According to r2SCAN, Mg2TaPd9 [P4/mmm] has a mean Bader effective charge Q_B of Mg of 1.61 e, a mean Bader effective charge Q_B of Ta of 1.66 e and a mean Bader effective charge Q_B of Pd of -0.54 e. At the r2SCAN+rVV10 level, KCaGeCl5 [C2/c] shows a mean Bader effective charge Q_B of K of 0.87 e, a mean Bader effective charge Q_B of Ca of 1.60 e, a mean Bader effective charge Q_B of Ge of 1.17 e and a mean Bader effective charge Q_B of Cl of -0.73 e.